{"compound": "α-cristobalite SiO₂(101) surface with 4.9 single silanol groups per nm²", "system": "band of the O-H stretch of hydrogen-bonded OH bonded to Hf and Si (one mode per cell) at the reacting site before the step O-HfBr3* + H → O-HfBr2* + HBr (earlier: HfBr4 binds at O-H and loses Br as HBr), 1.6 nm² per periodic cell", "method": "rev-vdW-DF2", "mean bond length ⟨r⟩ of the stretching bonds [Å]": 0.991}
{"compound": "the second transition state in the aqueous cleavage of the In-N bond of InF2(H2O)-NHIn(OH)2(H2O) (a cluster model of InN) by H3PO4", "system": "3 further explicit waters, etchant at 1 mol/L, a path on which the metal first binds the new group; at this point: In-N breaks and H transfer", "method": "B3LYP-D4/C-PCM", "length of the In–N bond to the leaving group [Å]": 3.024, "magnitude of the imaginary wavenumber [cm⁻¹]": 157}
{"compound": "short-circuited metal-insulator-metal stack (metal: Mo(110), insulator: wurtzite Al₀.₇₅Y₀.₂₅N(0001))", "system": "thickness 8 cation planes, ordered alloy, minority cation in zigzag chains, electrode bcc Mo strained to match the film, single polar domain", "method": "LDA on r2SCAN+rVV10 geometries", "remark": "the same calculation in r2SCAN+rVV10 missed its lab check; the electrode is strained by up to 5.1%; an interface reacted; includes any change in the interface's bonding", "switching-induced shift of the electron injection barrier (P away from minus toward the electrode) [eV]": -0.67}
{"compound": "an O vacancy near the interface of HfO2 on GaN(0001)", "system": "1.5 Å into the amorphous HfO2 from interface 2, the N face, (000-1), of GaN against HfO2, at a site bonded to 3 Hf", "method": "HSE06", "remark": "one site in one model; this method missed its lab check", "Fermi contact coupling of 177Hf at the atom carrying the most spin, charge state +1 [MHz]": 124.5}
{"compound": "a single Co adatom on one layer of pseudomorphic Cu on Ru(0001)", "method": "transition-state theory on PBEsol with r2SCAN+rVV10's prefactor", "remark": "not checked against measurements; the adatom is metastable, as it's lower once it enters or rearranges the surface; functionals disagree on its spin; the added element's arrangement is assumed; the prefactor is assumed, and may be tenfold off; only a scale, as the barrier is under 3 kT", "surface exchange rate per path for the adatom at 250 °C [s⁻¹]": 2.3e+11, "surface exchange rate per path for the adatom at 400 °C [s⁻¹]": 3.9e+11}
{"compound": "amorphous gallium-zinc oxide (1:2 Ga:Zn)", "system": "O atom (bonded to 1 Ga and 3 Zn; 3.18 Å from the defect) at an O vacancy with one H 3.9 Å away (charge -1; as H on metal; the missing O was bonded to 4 Zn; the metals nearest to the vacant site are Zn at 1.6 Å, Zn at 1.8 Å, Zn at 1.9 Å, Zn at 2.1 Å and Zn at 2.9 Å)", "method": "HSE06 on r2SCAN geometries", "remark": "such values missed their lab check; a learned potential made the glass; it may ionize in a larger cell; metals trap two of the electrons, and in HSE06 such forms are almost never as stable as charge +1; the sign means little, as η is near 1", "¹⁷O C_Q [MHz]": 3.24}
{"compound": "diffusion of the interstitial B along the (114)[1-10] symmetric tilt grain boundary in C11b WSi2", "method": "PBEsol", "remark": "not checked against measurements", "energy barrier to migration along [11̄0] [eV]": 1.70, "energy barrier to migration along [221̄] [eV]": 1.70, "minimum migration barrier over directions, relative to the bulk value [eV]": 0.16, "migration barrier in the easiest direction minus the bulk's, plus the segregation energy [eV]": -1.70}
{"compound": "monoclinic HfO2", "space_group": "P21/c", "system": "In on Hf's site next to Nb on Hf's site, charge +1, spin 1/2, about C1 symmetry, nucleus: Hf with 7 O at 2.04 to 2.23 Å, 2.23 Å from the atom with the most spin", "method": "HSE06", "remark": "the isotropic part lacks core polarization", "smallest-magnitude principal value of the ¹⁷⁷Hf hyperfine tensor [MHz]": -13.3, "¹⁷⁷Hf principal hyperfine coupling constant (middle by magnitude) [MHz]": -14.2, "¹⁷⁷Hf A-tensor eigenvalue of largest magnitude [MHz]": -15.9}
{"compound": "hafnium diboride (HfB₂)", "space_group": "P6/mmm, no. 191", "system": "K diffusing by the vacancy mechanism, substitutional on the Hf site, paired with V_Hf", "method": "r2SCAN", "remark": "this method missed its lab check; may not be converged with the cell's size", "E_a for diffusion at constant c_v [eV]": 5.98}
{"compound": "2H-aluminium nitride", "system": "Mo_Al, charge +2, spin 1/2, about Cs symmetry, nucleus: N with 1 Mo at 1.95 Å and 3 Al at 1.96 Å, 1.95 Å from the atom with the most spin", "method": "r2SCAN on HSE06 geometries", "remark": "in a test radical the isotropic part was over 25% off the all-electron value", "¹⁴N isotropic hyperfine coupling constant [MHz]": 0.73, "dipolar hyperfine coupling T of ¹⁴N (A∥ = A_iso + 2T) [MHz]": 3.20}
{"compound": "short-circuited bottom SrRuO₃(001) (SrO-terminated) / tetragonal P4mm PbTiO₃(001) / top Pd(001) capacitor", "system": "17 cation planes thick, ending in TiO2, cubic perovskite SrRuO3 and fcc Pd strained to fit the film, abrupt single-domain model, polarized toward the top interface", "method": "LDA on r2SCAN+rVV10 geometries", "remark": "the same calculation in HSE06 missed its lab check; sensitive to spin; a band edge is near the Fermi level in r2SCAN+rVV10, so carriers may spill into the film", "conduction-band offset from the electrode Fermi level (P away from the interface) [eV]": 1.06, "conduction-band offset from the electrode Fermi level (P toward the interface) [eV]": -0.09, "hole barrier Φ_h at the interface with negative bound polarization charge [eV]": 0.45, "E_F − E_V at the interface that the polarisation points towards [eV]": 1.60}
{"compound": "interstitial O near the interface of amorphous Al2O3 on amorphous SiO2", "system": "0.5 Å into the amorphous Al2O3 from interface 2, bonded to 1 O + 1 Si at charge +1, bonded to 1 Al + 1 Si at charge -2", "method": "HISS", "remark": "one site in one model; the defect moves or rebonds away from this site; not converged with the cell's size; the same calculation in HSE06 missed its lab check", "U_eff = E(q+1) + E(q−1) − 2E(q) at q = 0 [eV]": 0.84}
{"compound": "short-circuited metal-insulator-metal stack (metal: Pt(111), insulator: wurtzite Al₀.₆₇Sc₀.₃₃N(0001))", "system": "8 cation planes thick, ordered alloy with zigzag chains of the rarer cation, fcc Pt strained to fit the film, abrupt single-domain model, polarized from bottom to top, with one added N atom in the bottom electrode, one per 55 Å², neutral cell, planes counted from the interface that the polarization points away from", "method": "r2SCAN+rVV10", "remark": "not checked against measurements", "average cation Bader charge in cation layer 7 [e]": 2.23, "average cation Bader charge in cation layer 8 [e]": 2.19}
{"compound": "amorphous indium-zinc oxide (1:5 In:Zn)", "system": "O atom (bonded to 1 In and 3 Zn; 3.47 Å from the defect) at an O vacancy (charge +2; the missing O was bonded to 3 In and 1 Zn; nearest metals In at 2.3 Å, In at 2.4 Å, In at 2.7 Å, Zn at 2.8 Å and Zn at 3.2 Å)", "method": "r2SCAN", "remark": "not checked against measurements; a learned potential made the glass; without the cell's charged background, about 0.2 eV higher per unit of positive charge; with the core hole its sign may differ", "initial-state O 1s core-level shift (CLS) from the mean O binding energy in the defect-free film [eV]": 0.35, "initial-state ΔBE(O 1s) vs. the same atom without the defect [eV]": 0.27}
{"compound": "platinum dialuminide (PtAl₂)", "space_group": "Fm3̄m, no. 225", "system": "freestanding 2.29 nm (110) film, 11-layer slab at 300 K, current in the [001] direction", "method": "RPBE on rescaled r2SCAN geometries", "remark": "not checked against measurements", "G_ball/W [G₀/nm]": 20.3, "Sharvin conductance per unit cross section G_Sh/A [×10¹⁵ S/m²]": 0.678, "(G_bal/A)/(G_bal/A)_bulk": 0.754, "(σ/τ)/(σ/τ)_bulk at equal constant τ": 0.536}
{"compound": "corundum-type gallia", "system": "As_O, relaxed off-site As, interstitial–vacancy-like configuration, defect charge +5", "method": "HSE06", "arsenic–gallium separation for the 4th closest Ga in the combined coordination environment of As and its unrelaxed site [Å]": 3.19}
{"compound": "the reaction TiCpCl3* + SiCl3* → TiCpCl2* + SiCl4* on Si/Ti-terminated C54-TiSi2(131) (axes a < b < c)", "method": "optB88-vdW//rev-vdW-DF2", "remark": "this method puts whole depositions too far uphill", "ΔE_r (each adsorbed species calculated separately) [eV]": 0.98}
{"compound": "one V atom adsorbed on θ-TaN(0001) with NH occupying every site of the next N layer", "method": "rev-vdW-DF2", "remark": "the same calculation in r2SCAN+rVV10 missed its lab check on barriers; an idealized termination", "lowest hopping diffusion barrier [eV]": 1.731}
{"compound": "an O vacancy near the interface of SiO2 on the polar faces of Al0.25Ga0.75N", "system": "5.9 Å into the amorphous SiO2 from interface 1, the metal face, (0001), of Al0.25Ga0.75N against SiO2, total charge 0, reaction: among the atoms of Si-Si + H2, a step that breaks H-H and forms Si-H and Si-H", "method": "r2SCAN+rVV10 + transition-state theory with a kT/h prefactor", "remark": "one path at one site in one model; a more direct path may be much lower; may include a change elsewhere in the stack; the reactants have a lower arrangement; not checked against measurements", "log10 k_f (k_f in s⁻¹, ZPE-corrected) at 125 °C": -6.7, "log10 k_f (k_f in s⁻¹, ZPE-corrected) at 400 °C": 1.5}
{"compound": "oxygen vacancy (V_O) close to the interface between amorphous La₂O₃ and amorphous SiO₂", "system": "depth 4.9 Å in a-La₂O₃ from interface 2, site with 4 La bonds, Fermi level at the a-La₂O₃ valence-band maximum, referenced to O₂ molecules", "method": "HSE06", "remark": "one site in one model; the defect moves or rebonds away from this site; a lower structure may be missing; not checked against measurements", "formation energy (q = +2) [eV]": -1.71}
{"compound": "β-Si₃N₄(0001) carrying 6.0 Si–H/nm² and 6.0 NH/nm²", "system": "one impact of a neutral 25 eV Ar atom, normal impact, in-plane distance from the aim point 0.10 Å for H (height 0.6 Å) and 0.53 Å for N (depth 0.2 Å), sample at 0 K, depths referenced to the topmost host atom, negative outward", "method": "r2SCAN molecular dynamics", "remark": "one trajectory, not a mean", "kinetic energy of the substrate at t = 1.2 fs [eV]": 0.00, "kinetic energy of the substrate at t = 7.1 fs [eV]": 0.00, "kinetic energy of the substrate at t = 13 fs [eV]": 0.04, "kinetic energy of the substrate at t = 19.8 fs [eV]": 1.96, "kinetic energy of the substrate at t = 26.2 fs [eV]": 4.86, "kinetic energy of the substrate at t = 28.6 fs [eV]": 6.65}
{"compound": "the aqueous oxidation of the Si-Ge bond of Si(GeH3)(OH)2-GeH3 (a cluster model of SiGe) by H2O2", "system": "6 further explicit waters, etchant at 1 mol/L, multistep oxidation", "method": "r2SCAN-D4/SMD//B3LYP-D4", "remark": "this method missed its lab check", "G(reactant complex) − G(separated reactants) at 25 °C [kJ/mol]": 6.4, "G(TS1) − G(separated reactants) for Si–O bond formation with H transfer at 25 °C [kJ/mol]": 54.3, "free energy of the adduct intermediate relative to the isolated reactants at 25 °C [kJ/mol]": 42.2, "Gibbs energy of the second transition state relative to the separated reactants, Ge-O forms, Si-Ge breaks, O-O breaks and 2 H transfers, 25 °C [kJ/mol]": 31.7, "Gibbs free energy of the product complex relative to the separated reactants at 25 °C [kJ/mol]": -451.9}
{"compound": "4H-carborundum", "space_group": "P6₃mc, no. 186", "system": "nearest-neighbor Ga_Si–Ga_Si pair, 4H polytype, charge -1, spin 1/2, on the hexagonal site of Si and the hexagonal site of Si, about Cs symmetry, nucleus: Ga with 4 C at 1.98 to 2.03 Å, part of the defect, 2.01 Å from the atom with the most spin, mean of 2 alike", "method": "PBEsol on HSE06 geometries", "C_Q(⁶⁹Ga) [MHz]": 21.1, "net spin within the atom's Voronoi cell [electrons]": 0.027}
{"compound": "O dangling bond (backed by two Hf) with Cl in place of the O near the interface of amorphous HfO2 on monolayer WS2", "system": "depth in a-HfO₂ = 1.2 Å, relative to interface 1", "method": "HSE06+D3(BJ)", "remark": "one site in one model", "spin-only total magnetic moment of the supercell, charge state 0 [μB]": 0.00, "nearest-neighbour distance of the Cl atom (Cl–Hf), q = 0 [Å]": 2.511, "IAO charge of the Cl atom, charge state 0 [e]": -0.33}
{"compound": "0.25 ML O(fcc)/Ir(111)-(2×2)", "system": "C atom (bonded to H and 2 C, and to O of the surface) of intact adsorbed CpH, adsorbed at an areal density of 0.98/nm²", "method": "RPBE ΔSCF on r2SCAN+rVV10 geometries", "remark": "not checked against measurements; a bond of the surface opens", "core-level C 1s binding-energy shift (relative to C bonded to H and 2 C in gaseous CpH, 1.35 and 1.50 Å from its heavy neighbours, after adding the adsorbate-free surface's work function) [eV]": 0.88}
{"compound": "zirconium(IV) carbide (ZrC)", "space_group": "Fm3̄m, no. 225", "system": "solute Cr atoms, chemical potentials bounded by the elemental phases or spontaneous vacancy formation, competing compounds not considered", "method": "optB86b-vdW on r2SCAN geometries", "remark": "not checked against measurements", "equilibrium interstitial diffusion activation energy Q in the Zr-rich limit, measured from its lowest-energy site [eV]": 4.54, "equilibrium interstitial diffusion activation energy Q in the C-rich limit, measured from its lowest-energy site [eV]": 5.72}
{"compound": "aqueous cleavage of the Si-P bond of Si(OH)3-PH2 (a cluster model of phosphorus-doped silicon) by HF", "system": "plus 3 explicit H2O, etchant conc. 1 M, proceeding associatively", "method": "ωB97M-V/C-PCM//B3LYP-D4", "remark": "this method missed its lab check", "G(reactant complex) − G(separated reactants) at 25 °C [kJ/mol]": 20.8, "ΔG(separated reactants → TS1) for Si-F formation with 2 H transfers at 25 °C [kJ/mol]": 70.7, "free energy of the adduct intermediate relative to the isolated reactants at 25 °C [kJ/mol]": 40.5, "ΔG(separated reactants → TS2) for Si–P bond cleavage with transfer of hydrogen at 25 °C [kJ/mol]": 56.1, "Gibbs free energy of the product complex relative to the separated reactants at 25 °C [kJ/mol]": -90.0}
{"compound": "TiRu", "space_group": "Pm3̄m, no. 221", "system": "solute In atoms, chemical potentials bounded by the elemental phases or spontaneous vacancy formation, competing compounds not considered", "method": "PBEsol on r2SCAN geometries", "remark": "the same calculation in r2SCAN missed its lab check; this route is in doubt", "equilibrium activation energy for diffusion by the Ru vacancy mechanism, relative to its most stable site (Ru-rich limit) [eV]": 9.06, "Ru-rich equilibrium activation enthalpy of diffusion via V_Ti, with its most stable site as the zero of energy [eV]": 4.91, "Ti-rich equilibrium activation enthalpy of diffusion via V_Ru, with its most stable site as the zero of energy [eV]": 5.21, "equilibrium activation energy for diffusion by the Ti vacancy mechanism, relative to its most stable site (Ti-rich limit) [eV]": 7.10}
{"compound": "Mo interstitial in a-Sc₂O₃", "system": "charge state q = +2, lowest-energy site per supercell, averaged over supercells", "method": "r2SCAN", "remark": "a learned potential made the glass; charge or spin leaves the guest in some cells", "net Bader charge of Mo [e]": 1.75, "total spin moment M_tot [μB]": 3}
{"compound": "reaction Ti(CH₃)Cl₃(g) + SiHCl₃(g) → Ti(SiCl₃)(CH₃)Cl₂(g) + HCl(g)", "method": "CCSD(T)//ωB97X-D3(BJ)", "remark": "not checked against measurements", "enthalpy change of the reaction at 298 K [kJ/mol]": 180.5}
{"compound": "amorphous In-Ga-Zn oxide (In:Ga:Zn = 3:1:1)", "system": "O atom (neighbours In at 2.11 Å (which has 5 O), In at 2.13 Å (6 O), In at 2.24 Å (5 O), In at 2.45 Å (7 O); 2.63 Å from the defect) at interstitial H (charge -1; as H on metal; nearest metals Zn at 1.6 Å, In at 2.0 Å, In at 2.7 Å, Ga at 3.1 Å and In at 3.4 Å)", "method": "HSE06 on r2SCAN geometries", "remark": "such values missed their lab check; a learned potential made the glass; usually not the lowest form at this charge", "¹⁷O C_Q [MHz]": 3.06, "asymmetry parameter η of the electric field gradient tensor": 0.67}
{"compound": "the gas-phase ligand exchange Nb((CH3)3CN)(N(CH3)2)3 + SiH2I2 → Nb((CH3)3CN)(N(CH3)2)2I + SiH2IN(CH3)2", "method": "PBE0-D3(BJ)//ωB97X-D3(BJ)", "remark": "not checked against measurements", "enthalpy change of the reaction at 298 K [kJ/mol]": -94.2}